Simulation summary

As_Al near the interface of Al2O3-capped, cation-terminated In0.5Ga0.5As(001), 2.1 Å into the amorphous Al2O3 from interface 1, the upper cation-terminated (001) face of In0.5Ga0.5As against Al2O3, at a site bonded to 6 O by HISS (remark: one site in one model; includes a wider rearrangement of the stack; not converged with the cell's size; the same calculation in HSE06 missed its lab check) => Fermi level position above the In0.5Ga0.5As VBM where the stable charge state changes between +2 and 0 0.02 eV